| formula | space group | case | method | theoretical electronic band gap [eV] |
|---|---|---|---|---|
| Cu2CdSnSTe3 | Cm | at 1.5 GPa | HISS+SOC | 1.09 |
| SrCd₂O₃ (strontium cadmium oxide) | P3̄m1, trigonal | - | WC | 0.87 |
| GaIn₂PAs₂ | Cm, monoclinic | - | r2SCAN+D3(BJ) | 0.36 |
| HfTi₃Sn₂C₆ (hafnium titanium tin carbide) | P3m1, trigonal | - | B1WC | 1.69 |